Calculated properties

With rVV10, we obtain for TiMnS4 (P2/m) (remark: without LO-TO splitting) a highest Γ-point phonon frequency of 342 cm-1. With GGA-PBEsol, we obtain for LiRuO3 (R3c) (remark: without LO-TO splitting) a highest Γ-point phonon frequency of 699 cm-1. With r2SCAN meta-GGA, we obtain for IrCo2 (P-6m2) (remark: not the ground state; doubtful; without LO-TO splitting) a highest Γ-point phonon frequency of 277 cm-1. Calculations on SrRh2Sn2 (P4/nmm) with PET-OMAD-S (machine-learned potential) (remark: without LO-TO splitting) yield a highest Γ-point phonon frequency of 222 cm-1. With GGA-PBEsol, we obtain for PdRhSe3 (R-3) (remark: without LO-TO splitting) a highest Γ-point phonon frequency of 242 cm-1. With EAM (force field), we obtain for Ti5MoCu2 (I4/mmm) (remark: without LO-TO splitting) a highest Γ-point phonon frequency of 285 cm-1. Calculations on La3IrPd2Sn3 (P-62m) with GGA-PBEsol (remark: without LO-TO splitting) yield a highest Γ-point phonon frequency of 173 cm-1. Calculations on Co2ZnSi (Fm-3m) with MACE-MPA-0 (machine-learned potential) (remark: without LO-TO splitting) yield a highest Γ-point phonon frequency of 263 cm-1. With GGA-PBEsol, we obtain for ordered ScTa0.5Nb0.5Ge (P-4m2) (remark: without LO-TO splitting) a highest Γ-point phonon frequency of 252 cm-1. With r2SCAN meta-GGA, we obtain for YScFe2CGe2 (Cm) (remark: without LO-TO splitting) a highest Γ-point phonon frequency of 912 cm-1. With rVV10, we obtain for Sb2SSeI2 (Pm) (remark: without LO-TO splitting) a highest Γ-point phonon frequency of 255 cm-1. Calculations on CoCu3 (C2/m) with MEAM (force field) (remark: without LO-TO splitting) yield a highest Γ-point phonon frequency of 235 cm-1. Calculations on GaAlAsSb (R3m) with GGA-PBEsol (remark: without LO-TO splitting) yield a highest Γ-point phonon frequency of 358 cm-1. Calculations on Al3B2P4As (Cm) with PET-MAD-S 1.6 (machine-learned potential) (remark: without LO-TO splitting) yield a highest Γ-point phonon frequency of 679 cm-1. Calculations on HgZn2SSe2 (I-4m2) with Stillinger-Weber (force field) (remark: without LO-TO splitting) yield a highest Γ-point phonon frequency of 427 cm-1. With GGA-PBEsol, we obtain for CrAsSe (P2_13) (remark: without LO-TO splitting) a highest Γ-point phonon frequency of 273 cm-1. Calculations on TaMoSi (Pnma) with SevenNet-l3i5 (machine-learned potential) (remark: without LO-TO splitting) yield a highest Γ-point phonon frequency of 422 cm-1. With PET-OMat-S (machine-learned potential), we obtain for Y3Ni2AuIn3 (P-62m) (remark: without LO-TO splitting) a highest Γ-point phonon frequency of 174 cm-1. Calculations on TiRhPtAu (I-4m2) with PET-MAD-S 1.6 (machine-learned potential) (remark: without LO-TO splitting) yield a highest Γ-point phonon frequency of 207 cm-1. With rVV10, we obtain for Mg2MnI6 (P-31m) (remark: without LO-TO splitting) a highest Γ-point phonon frequency of 228 cm-1. With GGA-PBEsol, we obtain for Ti5Co3Al2 (P4/mmm) (remark: doubtful: it relaxed to a cell whose proportions differ from the given one's by over 8%; without LO-TO splitting) a highest Γ-point phonon frequency of 312 cm-1. Calculations on Zn7Ga3 (P-1) with GGA-PBEsol (remark: without LO-TO splitting) yield a highest Γ-point phonon frequency of 230 cm-1. With MACE-MPA-0 (machine-learned potential), we obtain for Sr2NbO4 (I4/mmm) (remark: without LO-TO splitting) a highest Γ-point phonon frequency of 556 cm-1. Calculations on CrZrTaC3 (Imm2) with GGA-PBEsol (remark: without LO-TO splitting) yield a highest Γ-point phonon frequency of 694 cm-1.